formula & space group & functional & result \\
\hline
Gd2Hf4O11 & Cm & r²SCAN & frequency of the lowest Γ-point optical mode 92 cm^-1 \\
orthorhombic gadolinium zirconium oxide (Gd2ZrO5) & Cmcm & r²SCAN & frequency of the lowest Γ-point optical mode 82 cm^-1 \\
TiNbVO6 & P21 & r²SCAN & frequency of the lowest Γ-point optical mode 46 cm^-1 \\
NaAlTe2 & I4/mcm & r2SCAN+rVV10 & frequency of the lowest Γ-point optical mode 62 cm^-1; maximum phonon frequency ω_max at Γ (with NAC) 346 cm^-1 \\
Mg3B4O & P-3m1 & r²SCAN & frequency of the lowest Γ-point optical mode 58 cm^-1; maximum zone-center phonon frequency without the nonanalytic correction 723 cm^-1 \\
MgNiP2O7 & C2 & r2SCAN+U & frequency of the lowest Γ-point optical mode 96 cm^-1 \\
cubic magnesium vanadium sulfide (Mg3VS4) & Pm-3m & r2SCAN+rVV10 & frequency of the lowest Γ-point optical mode 120 cm^-1 \\
CdVO3 & P-1 & r2SCAN+U & frequency of the lowest Γ-point optical mode 107 cm^-1 \\
triclinic iron oxide (Fe9O10) & P-1 & r2SCAN+U & frequency of the lowest Γ-point optical mode 119 cm^-1 \\
monoclinic ordered W1.5Mo1.5S10 & Pm & r2SCAN+rVV10 & frequency of the lowest Γ-point optical mode 11 cm^-1; maximum phonon frequency ω_max at Γ (with NAC) 474 cm^-1; max. principal static dielectric constant ε_s 11.1 \\
FeGa2N3 & Cmc21 & r²SCAN & frequency of the lowest Γ-point optical mode 120 cm^-1 \\
Sr3CaB8O16 & P2 & r²SCAN & frequency of the lowest Γ-point optical mode 54 cm^-1 \\
rhombohedral ordered ScSe0.5S0.5 & R3m & r²SCAN & frequency of the lowest Γ-point optical mode 165 cm^-1; maximum zone-center phonon frequency without the nonanalytic correction 345 cm^-1 \\
Bi3Fe2GaO9 & Cc & r2SCAN+U & frequency of the lowest Γ-point optical mode 56 cm^-1 \\
Gd2Ge2O7 & Fd-3m & r²SCAN & frequency of the lowest Γ-point optical mode 59 cm^-1 \\
monoclinic BiAsO4 (bismuth orthoarsenate) & P21/m & r2SCAN+rVV10 & frequency of the lowest Γ-point optical mode 45 cm^-1; maximum phonon frequency ω_max at Γ (with NAC) 921 cm^-1 \\